Computed values

Mg2 Pb3 Se5 [R-3m], (11-20) in-plane biaxial strain of -1%; PBEsol; calculated minimum direct band gap: 0.397 eV
As1 K2 P1 Si1 [Ima2]; r2SCAN50; calculated minimum direct band gap: 4.561 eV
Bi1 Cs1 In1 K1 [R3m], at 2 GPa; HSE06; calculated minimum direct band gap: 1.092 eV; hole effective mass (harmonic mean over directions): 0.580 m_0
C8H10ClN3O [P-1]; PBEsol+D3(BJ); calculated minimum direct band gap: 2.792 eV
Cl6 Lu1 Rb2 Tl1 [P4/mmm]; r²SCAN; calculated minimum direct band gap: 1.958 eV
C6H4BrAsO2 [P1], at 2 GPa; PBEsol+D3(BJ); calculated minimum direct band gap: 2.584 eV
Cu4Hg2SnGeS8 [Amm2]; r²SCAN (remark: doubtful: the gap is so narrow that the bands may be crossed or inverted); calculated minimum direct band gap: 0.142 eV
C48H20Cl4 [P-1]; HSE06+D3(BJ); calculated minimum direct band gap: 2.769 eV; hole effective mass (harmonic mean over directions): 5.094 m_0